Simulation summary

r2SCAN shifted to the HSE06 gap gives Li3Pu2Cl8 (P-1) an index of refraction at 589 nm along a principal axis tilted 34° from b of 1.73, a refractive index at 589 nm at 40° to the c axis of 1.94 and a principal refractive index at 589 nm (36° from a) of 1.94. r2SCAN meta-GGA gives Ca5Ag (Pnma) an atomic volume of 37.6 Å3/atom. r2SCAN meta-GGA predicts that Cu2PdSe4 (Imma) has a partial DOS of Cu 3d states at EF per eV and Cu atom of 0.46, a partial DOS of Pd 4d states at EF per eV and Pd atom of 0.23 and a partial DOS of Se 4p states at EF per eV and Se atom of 0.70. r2SCAN meta-GGA gives La6NiGe2 (P-62m) a mean Bader charge on lanthanum atoms of 0.91 e, a mean Bader charge on nickel atoms of -1.68 e and a mean Bader charge on germanium atoms of -1.87 e. r2SCAN+U gives LaCrTaO6 (P-31c) a 5d-projected electron count per Ta site in the occupied bands of 2.3, a barycentre of the filled part of the Ta 5d band referenced to the valence band edge Ev of -4.27 eV, a 2p-projected electron count per O site in the occupied bands of 4.8 and a barycentre of the filled part of the O 2p band referenced to the valence band edge Ev of -2.84 eV. r2SCAN meta-GGA gives Mg2RhIr2Zn5 (P4/mbm) an atomic volume of 15.4 Å3/atom. r2SCAN+U gives Na2EuInSb2 (Pmc2_1) an average spin moment per Eu atom including induced moments of 7.11 μB. r2SCAN meta-GGA predicts that LaMg2Al2 (I4/mmm) has an elastic shear modulus of 40.3 GPa, an elastic modulus of 97.1 GPa, a Poisson's ratio of 0.20, a calculated density of 3.31 g/cm3, a bulk modulus of 54.6 GPa and an elastic anisotropy (universal index) of 0.30. r2SCAN meta-GGA predicts that UCu2P2 (P-3m1) has an average Bader volume per U atom of 19.6 Å^3, an average Bader volume per Cu atom of 12.8 Å^3 and an average Bader volume per P atom of 19.6 Å^3. r2SCAN meta-GGA predicts that Ba2BiScTi2O9 (Cmmm) has a modulus of the bismuth nuclear quadrupole coupling e²Qq/h of 35.7 MHz, a highest Bi NQR frequency of 5.96 MHz, a zz component of the Sc electric-field-gradient tensor in its principal axis system of -5.08 ×10²¹ V/m², a ηQ(Sc) of 0.52, a modulus of the scandium nuclear quadrupole coupling e²Qq/h of 27.0 MHz and a highest Sc NQR frequency of 5.63 MHz. HSE06 hybrid DFT predicts that Sr2LaWO6 (C2/m) has a calculated band-gap energy of 1.33 eV. r2SCAN+rVV10 gives BaMg2Bi2 (I4/mmm) an elastic shear modulus of 17.3 GPa, an elastic modulus of 44.6 GPa, a Poisson's ratio of 0.29, a calculated density of 6.26 g/cm3, a bulk modulus of 35.7 GPa and an elastic anisotropy (universal index) of 1.2. Experimentally, BaMg2Bi2 (Al2CaSi2 type, P-3m1) has a density of 5.95 g/cm³ (X-ray density). r2SCAN meta-GGA predicts that Rb2Mg(SO4)2·6H2O (P21/c) has a 2p-projected electron count per O site in the occupied bands of 5.0 and a barycentre of the filled part of the O 2p band referenced to the valence band edge Ev of -2.88 eV. r2SCAN meta-GGA gives Hf2Zn3In (Fmmm) an average interband dielectric loss factor ε″ over the 800–2500 nm band of 26. r2SCAN+rVV10 predicts that SnSbF5 (Pbcm) has an elastic stiffness constant C11 of 35.9 GPa, an elastic stiffness constant C12 of 15.3 GPa, an elastic stiffness constant C13 of 19.7 GPa, an elastic stiffness constant C22 of 43.9 GPa, an elastic stiffness constant C23 of 18.3 GPa and an elastic stiffness constant C33 of 59.6 GPa. r2SCAN meta-GGA gives Ag2SiS3 (Cc) an energy spacing of the two uppermost valence bands of 0.07 eV. r2SCAN meta-GGA predicts that PbCuAsS3 (Pmn2_1) has an electron band mass of 0.50 mₑ. r2SCAN+rVV10 gives K3GdCl6 (P2_1/c) a VBM offset between the two spin channels of 0.07 eV and a spin splitting between the conduction band edges of 1.21 eV. r2SCAN meta-GGA gives CaScCo4 (F-43m) a Co–Co nearest-neighbor distance of 2.47 Å, a first-neighbor distance r(Ca–Co) of 2.92 Å and a first-neighbor distance r(Sc–Co) of 2.92 Å. r2SCAN meta-GGA gives Y3Ir2PtZn3 (P-62m) a CIELAB lightness L* of 79, a CIELAB a* of 4, a b* value of 3 and a colour coordinate C* (CIELAB) of 5. r2SCAN meta-GGA gives NbPdCu (P-6m2) a bulk elastic modulus of 195 GPa. r2SCAN+U gives CuCr(PO4)2 (P2_1/m) an electron effective mass along the b axis of 3.4 mₑ and an electron effective mass along [100] of 8.2 mₑ. r2SCAN+rVV10 gives La3SeS3 (R-3) an elastic stiffness constant C11 of 111 GPa, an elastic stiffness constant C12 of 51.0 GPa, an elastic stiffness constant C13 of 44.0 GPa, an elastic stiffness constant C33 of 126 GPa, an elastic stiffness constant C44 of 31.6 GPa and an elastic stiffness constant C14 of -0.2 GPa. r2SCAN meta-GGA gives Ta4Pt2C (Fd-3m) a volume-normalized absorption cross section of a small nanosphere in water (400–700 nm) of 13 μm²/μm³ and a volume-normalized absorption cross section of a small nanosphere in water (700–1350 nm) of 4.9 μm²/μm³. r2SCAN + spin-orbit coupling predicts that MoNi5 (P-62m) has a magnetic anisotropy constant K of -0.22 MJ/m³, an E_MAE of -0.030 meV per magnetic atom and a spin-only magnetisation of 0.13 T. r2SCAN+rVV10 shifted to the HSE06 gap gives Ba2S3 (I4_1md) an ordinary-ray index of refraction at a wavelength of 589 nm of 2.33 and a refractive index at 589 nm for light polarized along c of 2.24. r2SCAN meta-GGA gives SrBiRuO6 (P-31c) a first-neighbor distance r(Ru–O) of 1.95 Å, a first-neighbor distance r(Bi–O) of 2.13 Å and a first-neighbor distance r(Sr–O) of 2.54 Å. r2SCAN meta-GGA gives Li3Nb7O19 (P6_3/m) an electron effective mass in the ab plane of 1.2 mₑ and a me*[001] of 0.54 mₑ. r2SCAN+U gives MnFe3Sb2(PO4)6 (P1) an elastic stiffness constant C11 of 107 GPa, an elastic stiffness constant C12 of 15.9 GPa, an elastic stiffness constant C13 of 43.3 GPa, an elastic stiffness constant C22 of 85.3 GPa, an elastic stiffness constant C23 of 44.2 GPa and an elastic stiffness constant C33 of 95.7 GPa. r2SCAN meta-GGA gives CoGaGe (P4/nmm) an average interband dielectric loss factor ε″ over the 800–2500 nm band of 15. r2SCAN+U+rVV10 shifted to the HSE06 gap predicts that Cs2MnBr2Cl4 (I4/mmm) has a calculated energy difference ΔE (absorption onset minus band gap) of 0.16 eV, a direct absorption onset at α = 10 μm⁻¹ of 2.17 eV, a direct optical absorption coefficient α at λ = 589 nm of 6.7 per μm and an ideal solar cell efficiency for a 0.5 μm thick absorber with direct absorption only of 23.5 %. r2SCAN meta-GGA predicts that Co5RuAl6 (Cmmm) has an elastic shear modulus of 129 GPa, an elastic modulus of 312 GPa, a Poisson's ratio of 0.21, a calculated density of 6.60 g/cm3, a bulk modulus of 180 GPa and an elastic anisotropy (universal index) of 0.31.